DFT results

Crystal, System, Theory, Substitution energy [eV]
R-phase BiFeO3, "Cd_Bi center, site fraction 1/6", PBE, 1.06